Computed values

1. TiRhCoGe (space group #160), (0001)-plane biaxial strain: +0.8%: DFT (PBEsol) largest spin moment on one atom 1.170 μB, energy relative to the unstrained cell 1.666 meV/atom, mean in-plane stress, positive in tension 2.801 GPa
2. BaPbAg<sub>2</sub>Te<sub>2</sub>F<sub>2</sub> (space group #99): mTASK calculated band gap 2.13 eV
3. CeNiMg (space group #189): SevenNet-l3i5 (machine-learned potential) shear modulus (Hill average) 17.39 GPa, Young's modulus (Hill average) 47.73 GPa, elastic constant C11 78.88 GPa, elastic constant C12 47.44 GPa, elastic constant C13 58.49 GPa, elastic constant C33 77.28 GPa
4. TiMnCrO6 (space group P312): SCAN (remark: not the ground state; doubtful: it includes the strain energy of another functional's geometry) formation energy -2.52 eV per atom